DFT results

revPBE predicts that ordered Al₀.₇₅Ga₀.₂₅N (Pm3̄m, #221) (at 8 GPa) has a lowest optical phonon frequency at Γ (imaginary shown as negative) of 226.4 cm⁻¹. vdW-DF-C09 predicts that LiFeN (P63mc) has a lowest optical phonon frequency at Γ (imaginary shown as negative) of 56.65 cm⁻¹. PET-OMAD-S+D3(BJ) (machine-learned potential) gives ordered Ga₀.₅Al₀.₅Sb (R3m, #160) a lowest optical phonon frequency at Γ (imaginary shown as negative) of 42.53 cm⁻¹. Tersoff (force field) gives Ge3Si5 (Cmm2) (at 6 GPa) a lowest optical phonon frequency at Γ (imaginary shown as negative) of 173.3 cm⁻¹. LDA+U predicts that Cu2O (Pn-3m) (+0.75% uniaxial strain along [001]) has a lowest optical phonon frequency at Γ (imaginary shown as negative) of 62.88 cm⁻¹. PET-MAD-S 1.6 (machine-learned potential) predicts that ordered Si₀.₅Ge₀.₅ (R3̄m, #166) (+1% biaxial strain parallel to (0001)) has a lowest optical phonon frequency at Γ (imaginary shown as negative) of 80.91 cm⁻¹. WC predicts that beta-germanium nitride has a lowest optical phonon frequency at Γ (imaginary shown as negative) of 86.71 cm⁻¹. PET-OMat-S+D3(BJ) (machine-learned potential) gives zinc-blende InP (F-43m) (+2% biaxial strain in the (001) plane, other dimensions held) a lowest optical phonon frequency at Γ (imaginary shown as negative) of 280.3 cm⁻¹. r²SCAN gives ordered InSe₀.₇₅S₀.₂₅ (Pm3̄m, #221) (-1.5% axial strain in the [111] direction) a lowest optical phonon frequency at Γ (imaginary shown as negative) of 23.59 cm⁻¹. PET-OMAD-S (machine-learned potential) predicts that C₆Nb₅Ta (Pmm2, #25) has a lowest optical phonon frequency at Γ (imaginary shown as negative) of 110.8 cm⁻¹. MACE-MPA-0 (machine-learned potential) gives LaO₃Sb (P2₁/m, #11) a lowest optical phonon frequency at Γ (imaginary shown as negative) of -81.21 cm⁻¹. PBEsol gives NbRu (P4/mmm, #123) (ε = +1% along [110], all other strain components zero) a lowest optical phonon frequency at Γ (imaginary shown as negative) of 133.5 cm⁻¹. LDA gives B2 YZn (Pm3̄m, #221) (+1% biaxial strain parallel to (111)) a lowest optical phonon frequency at Γ (imaginary shown as negative) of 143.8 cm⁻¹. LDA gives OPbS (P4/nmm, #129) a lowest optical phonon frequency at Γ (imaginary shown as negative) of -152.6 cm⁻¹. PBEsol gives CoFe₂Ru (P4/mmm, #123) a lowest optical phonon frequency at Γ (imaginary shown as negative) of 163.1 cm⁻¹. Stillinger-Weber (force field) predicts that 4H-ZnS (P63mc) has a lowest optical phonon frequency at Γ (imaginary shown as negative) of 56.85 cm⁻¹. MACE-MPA-0 (machine-learned potential) predicts that BrSbZn₂ (R3̄m, #166) has a lowest optical phonon frequency at Γ (imaginary shown as negative) of -56.52 cm⁻¹. PBE gives a two-dimensional structure of tungsten disulfide (WS₂) (ε_biax = +1% in plane) a lowest optical phonon frequency at Γ (imaginary shown as negative) of 284.1 cm⁻¹. PBEsol gives AlGaInN₄Sc (P2/m, #10) a lowest optical phonon frequency at Γ (imaginary shown as negative) of 122.7 cm⁻¹. PBE predicts that ordered Sn₀.₂₅Si₀.₇₅O₂ (Immm, #71) has a lowest optical phonon frequency at Γ (imaginary shown as negative) of -125.2 cm⁻¹ and a mean electronic dielectric constant ε∞ of 3.755. SevenNet-0 (machine-learned potential) gives Ag₃Hg₃P₂ (Pmmm, #47) a lowest optical phonon frequency at Γ (imaginary shown as negative) of -78.80 cm⁻¹. PBEsol gives CaF2-type cobalt disilicide (-2% biaxial strain parallel to (001)) a lowest optical phonon frequency at Γ (imaginary shown as negative) of 323.2 cm⁻¹. PBEsol predicts that ordered FeS₀.₅Se₀.₅ (P6̄m2, #187) has a lowest optical phonon frequency at Γ (imaginary shown as negative) of 117.8 cm⁻¹. PET-OMat-S (machine-learned potential) predicts that Mn₃Pt (Pm3̄m, #221) (remark: not the ground state) has a lowest optical phonon frequency at Γ (imaginary shown as negative) of 132.4 cm⁻¹. PBE predicts that ordered TaAs₀.₅P₀.₅ (Imm2, #44) has a lowest optical phonon frequency at Γ (imaginary shown as negative) of 126.6 cm⁻¹. MACE-MPA-0 (machine-learned potential) predicts that a two-dimensional structure of carbon (C) (in-plane uniaxial ε = +1%, ⊥ shortest lattice translation) has a lowest optical phonon frequency at Γ (imaginary shown as negative) of 713.1 cm⁻¹. MACE-MPA-0 (machine-learned potential) gives cubic potassium niobate (under biaxial strain of +2% in the (001) plane, other dimensions fixed) a lowest optical phonon frequency at Γ (imaginary shown as negative) of -306.6 cm⁻¹. SevenNet-l3i5 (machine-learned potential) predicts that AlN₃ScY (P3m1, #156) has a lowest optical phonon frequency at Γ (imaginary shown as negative) of 139.6 cm⁻¹. PET-OMAD-S+D3(BJ) (machine-learned potential) predicts that As₄In₆PSb (Pm, #6) has a lowest optical phonon frequency at Γ (imaginary shown as negative) of 28.75 cm⁻¹. LDA predicts that Cd2AsBr (R-3m) has a lowest optical phonon frequency at Γ (imaginary shown as negative) of 38.89 cm⁻¹. PET-OMat-S (machine-learned potential) gives InBAsSb (Pmm2) a lowest optical phonon frequency at Γ (imaginary shown as negative) of 20.08 cm⁻¹. PBE predicts that HfSc3N4 (Pm-3m) (+3% uniaxial strain along [001]) has a lowest optical phonon frequency at Γ (imaginary shown as negative) of 166.2 cm⁻¹.